Simulation summary

| compound | symmetry | method | atomic volume [Å3/atom] |
|---|---|---|---|
| Ba24W7MoO48 | Fm-3m | HSE06 | 17.2 |
| CuGd3O6 | P-1, #2 | r2SCAN+U+rVV10 | 13.2 |